Computed values

1. polar o-HfO2 with 12.5% of the cations replaced by Ce, ε = 0% (biaxial), (111) film, Hf28Ce4O64 SQS supercell, uniform P reversal along the tetragonal-mediated path: r²SCAN+rVV10 mean anion displacement between the two polarization states, relative to the cations 0.540 angstrom, average dynamical charge per anion along the switching path -1.93 e
2. polar orthorhombic (Pca21) Hf0.5Zr0.5O2 with Ga on 12.5% of the cation sites and compensating vacancies on 3.12% of the O sites, (001) film at 0% biaxial strain, one quasi-random Hf14Zr14Ga4O62 cell, uniform polarization reversal with oxygen crossing the cation planes, through Pbcm: r²SCAN+rVV10 (remark: includes an atom's hop to another site) mean anion displacement between the two polarization states, relative to the cations 0.813 angstrom, average dynamical charge per anion along the switching path -2.01 e